single Cu atom on suspended single-layer GaS with one V_S in the top face | rev-vdW-DF2 on r2SCAN+rVV10 geometries (remark: the same calculation in r2SCAN+rVV10 missed its lab check) | E_bind at the most favourable binding site, free-atom reference, positive when bound 2.41 eV | transition-state energy for penetration relative to the free atom -0.83 eV | energy at the global minimum site vs. adatom on the pristine sheet -1.53 eV | saddle-point energy for permeation through the sheet, relative to an adatom on the pristine sheet 0.05 eV
one vanadium atom on an unsupported, defect-free monolayer of InSe | RPBE on r2SCAN+rVV10 geometries (remark: the same calculation in r2SCAN+rVV10 missed its lab check) | E_bind at the most favourable binding site, free-atom reference, positive when bound 2.37 eV
single Ag atom on freestanding pristine monolayer 1H-WS2 | HSE06+rVV10 on r2SCAN+rVV10 geometries (remark: the same calculation in r2SCAN+rVV10 missed its lab check) | E_bind at the most favourable binding site, free-atom reference, positive when bound 0.57 eV | transition-state energy for penetration relative to the free atom 6.65 eV
Ni adatom on free-standing 1L 1H-MoS2 with one V_Mo point defect | r2SCAN+rVV10 (remark: this method missed its lab check) | E_bind at the most favourable binding site, free-atom reference, positive when bound 7.73 eV | transition-state energy for penetration relative to the free atom -7.59 eV | energy relative to bulk Ni at its deepest site -2.88 eV | saddle-point energy for Ni permeation through the sheet, relative to bulk Ni -2.74 eV | energy at the global minimum site vs. adatom on the pristine sheet -4.46 eV | saddle-point energy for permeation through the sheet, relative to an adatom on the pristine sheet -4.32 eV
one Cs adatom on freestanding monolayer h-BN with a ring vacancy of six atoms whose 6 edge atoms each bear one H | HSE06+rVV10 on r2SCAN+rVV10 geometries (remark: the same calculation in r2SCAN+rVV10 missed its lab check) | E_bind at the most favourable binding site, free-atom reference, positive when bound 0.26 eV | transition-state energy for penetration relative to the free atom 2.54 eV | energy at the global minimum site vs. adatom on the pristine sheet 0.02 eV | saddle-point energy for permeation through the sheet, relative to an adatom on the pristine sheet 2.83 eV
aluminium in Fm-3m, Cu–Cu solute pair (both atoms on Al lattice sites), 108-site supercell, 4.86 Å apart, on lattice sites 4.88 Å apart, sharing 2 host neighbours | PBEsol on rescaled r2SCAN geometries (remark: the same calculation in r2SCAN missed its lab check on indium's pairs in Cu and Ag; takes r2SCAN's k-mesh correction, which is too large for this functional; may not be converged with the k-mesh) | binding energy E_b (positive values indicate an attractive interaction) 0.016 eV
one cobalt atom on an unsupported hexagonal BN monolayer with a 21.8° tilt boundary of five- and seven-membered rings, with N-N bonds | r2SCAN+rVV10 (remark: this method missed its lab check) | E_bind at the most favourable binding site, free-atom reference, positive when bound 1.64 eV | energy relative to bulk Co at its deepest site 3.26 eV | energy at the global minimum site vs. adatom on the pristine sheet -0.88 eV
copper in Fm-3m, Si_Cu-C_i pair, 108-site supercell, 4.04 Å apart, sharing 1 host neighbour, C beside 6 Cu | PBEsol on rescaled r2SCAN geometries (remark: not checked against measurements) | binding energy E_b (positive values indicate an attractive interaction) 0.005 eV
one Ru atom on free-standing monolayer GaS with one S vacancy in the upper face | rev-vdW-DF2 on r2SCAN+rVV10 geometries (remark: the same calculation in r2SCAN+rVV10 missed its lab check) | E_bind at the most favourable binding site, free-atom reference, positive when bound 7.09 eV | energy at the global minimum site vs. adatom on the pristine sheet -5.11 eV
Pt adatom on free-standing single-layer 1H-MoS2 with a 21.8° tilt boundary of 5- and 7-fold rings containing Mo-Mo bonds | HSE06+rVV10 on r2SCAN+rVV10 geometries (remark: the same calculation in r2SCAN+rVV10 missed its lab check) | E_bind at the most favourable binding site, free-atom reference, positive when bound 5.28 eV | transition-state energy for penetration relative to the free atom -3.91 eV | energy at the global minimum site vs. adatom on the pristine sheet -2.39 eV | saddle-point energy for permeation through the sheet, relative to an adatom on the pristine sheet -1.03 eV
one Ir atom on free-standing monolayer 1H-MoSe2 with a vacancy of one Mo and three of its Se neighbours (cut from the upper face) | HSE06+rVV10 on r2SCAN+rVV10 geometries (remark: the same calculation in r2SCAN+rVV10 missed its lab check) | E_bind at the most favourable binding site, free-atom reference, positive when bound 7.55 eV | energy at the global minimum site vs. adatom on the pristine sheet -4.75 eV
single Pd atom on freestanding monolayer 1H-MoTe2 with an O_Te substitutional defect in the upper face | HSE06+rVV10 on r2SCAN+rVV10 geometries (remark: the same calculation in r2SCAN+rVV10 missed its lab check) | E_bind at the most favourable binding site, free-atom reference, positive when bound 2.47 eV | transition-state energy for penetration relative to the free atom -0.84 eV | energy at the global minimum site vs. adatom on the pristine sheet 0.04 eV | saddle-point energy for permeation through the sheet, relative to an adatom on the pristine sheet 1.67 eV
Nb adatom on free-standing 1L 1H-MoSe2 with one V_Mo point defect | RPBE on r2SCAN+rVV10 geometries (remark: the same calculation in r2SCAN+rVV10 missed its lab check) | E_bind at the most favourable binding site, free-atom reference, positive when bound 12.41 eV | energy at the global minimum site vs. adatom on the pristine sheet -10.71 eV
single Cr adatom on free-standing monolayer h-BN with one B monovacancy under 6% biaxial tensile strain | HSE06+rVV10 on r2SCAN+rVV10 geometries (remark: the same calculation in r2SCAN+rVV10 missed its lab check) | E_bind at the most favourable binding site, free-atom reference, positive when bound 9.18 eV | transition-state energy for penetration relative to the free atom -8.84 eV | energy at the global minimum site vs. adatom on the pristine sheet -8.95 eV | saddle-point energy for permeation through the sheet, relative to an adatom on the pristine sheet -8.61 eV
single Sn atom on free-standing graphene with a four-atom hole made by removing one C and the three atoms bonded to it, whose 6 rim atoms each carry one H | r2SCAN+rVV10 (remark: this method missed its lab check) | E_bind at the most favourable binding site, free-atom reference, positive when bound 1.53 eV | transition-state energy for penetration relative to the free atom -0.01 eV | energy relative to bulk Sn at its deepest site 1.86 eV | saddle-point energy for Sn permeation through the sheet, relative to bulk Sn 3.38 eV | energy at the global minimum site vs. adatom on the pristine sheet -1.07 eV | saddle-point energy for permeation through the sheet, relative to an adatom on the pristine sheet 0.45 eV
one Ni atom on free-standing monolayer 1T-PtS2 with one S vacancy in the upper face | HSE06+rVV10 on r2SCAN+rVV10 geometries (remark: the same calculation in r2SCAN+rVV10 missed its lab check) | E_bind at the most favourable binding site, free-atom reference, positive when bound 3.90 eV | transition-state energy for penetration relative to the free atom -1.50 eV | energy at the global minimum site vs. adatom on the pristine sheet -2.10 eV | saddle-point energy for permeation through the sheet, relative to an adatom on the pristine sheet 0.30 eV
one Zr atom on suspended graphene containing a single C vacancy | r2SCAN+rVV10 (remark: this method missed its lab check) | E_bind at the most favourable binding site, free-atom reference, positive when bound 8.29 eV | transition-state energy for penetration relative to the free atom -3.21 eV | energy relative to bulk Zr at its deepest site -2.33 eV | saddle-point energy for Zr permeation through the sheet, relative to bulk Zr 2.75 eV | energy at the global minimum site vs. adatom on the pristine sheet -6.42 eV | saddle-point energy for permeation through the sheet, relative to an adatom on the pristine sheet -1.35 eV
one Sc atom on free-standing graphene with a divacancy whose 4 rim atoms are replaced by N | rev-vdW-DF2 on r2SCAN+rVV10 geometries (remark: the same calculation in r2SCAN+rVV10 missed its lab check) | E_bind at the most favourable binding site, free-atom reference, positive when bound 8.35 eV | transition-state energy for penetration relative to the free atom -7.25 eV | energy at the global minimum site vs. adatom on the pristine sheet -6.80 eV | saddle-point energy for permeation through the sheet, relative to an adatom on the pristine sheet -5.70 eV
one In atom on free-standing graphene with a six-atom hole (one ring) whose 6 rim atoms each carry one F | RPBE on r2SCAN+rVV10 geometries (remark: the same calculation in r2SCAN+rVV10 missed its lab check; a lower state that displaces an atom of the sheet isn't counted) | E_bind at the most favourable binding site, free-atom reference, positive when bound 0.46 eV | energy at the global minimum site vs. adatom on the pristine sheet -0.09 eV
lone Mn atom on a free-standing graphene membrane with a 21.8° tilt grain boundary consisting of pentagons and heptagons | rev-vdW-DF2 on r2SCAN+rVV10 geometries (remark: the same calculation in r2SCAN+rVV10 missed its lab check) | E_bind at the most favourable binding site, free-atom reference, positive when bound 0.69 eV | transition-state energy for penetration relative to the free atom 3.69 eV | energy at the global minimum site vs. adatom on the pristine sheet -0.49 eV | saddle-point energy for permeation through the sheet, relative to an adatom on the pristine sheet 3.89 eV
one H atom on free-standing monolayer h-BN with a four-atom hole (one N and its three neighbours) whose 6 rim atoms are replaced by O | RPBE-D3(0) on r2SCAN+rVV10 geometries (remark: barely checked against measurements) | atomic binding energy at the strongest binding site (free-atom reference, exothermic positive) 0.04 eV | energy relative to ½ H2 (at its deepest site) 2.25 eV | energy relative to an adatom on the pristine sheet (at its deepest site) 0.01 eV
one Zn atom on free-standing pristine monolayer 1H-MoSe2 | r2SCAN+rVV10 (remark: this method missed its lab check) | E_bind at the most favourable binding site, free-atom reference, positive when bound 0.20 eV | transition-state energy for penetration relative to the free atom 3.12 eV | energy relative to bulk Zn at its deepest site 1.49 eV | saddle-point energy for Zn permeation through the sheet, relative to bulk Zn 4.81 eV
one Ta atom on free-standing monolayer 1H-WS2 with O in place of one S of the upper face | HSE06+rVV10 on r2SCAN+rVV10 geometries (remark: the same calculation in r2SCAN+rVV10 missed its lab check; a lower state that displaces an atom of the sheet isn't counted) | E_bind at the most favourable binding site, free-atom reference, positive when bound 3.51 eV | energy at the global minimum site vs. adatom on the pristine sheet -1.35 eV
one bismuth atom on an unsupported, defect-free monolayer of 1T-HfSe2 | HSE06+rVV10 on r2SCAN+rVV10 geometries (remark: the same calculation in r2SCAN+rVV10 missed its lab check; may not be converged) | E_bind at the most favourable binding site, free-atom reference, positive when bound 0.32 eV | transition-state energy for penetration relative to the free atom 2.75 eV